Simulation summary

According to SevenNet-l3i5 (machine-learned potential), Ga3AlSb4 in Pc, monoclinic has an energy relative to the Pmm2 ordering of -0.058 meV/atom. At the PET-OMAD-S (machine-learned potential) level, GaAlPSb in Pm, monoclinic shows an energy relative to the Pmm2 ordering of -1.393 meV/atom.